DFT results

orthorhombic Ga<sub>2</sub>AlSb<sub>3</sub> (F222, #22) by PET-OMat-S (machine-learned potential) → volume 24.0 Å³ per atom
Tl2Li2SeTe (P4mm) by GGA-PBEsol → computed smallest direct gap 1.341 eV
rhombohedral InSnTe (R-3m, #166) by r²SCAN+D3(BJ) → volume 36.0 Å³ per atom
rhombohedral ScInSe<sub>2</sub> (R-3m, #166) by HSE06 hybrid DFT → computed smallest direct gap 1.606 eV, hole mass (harmonic mean over directions) 0.206 m_e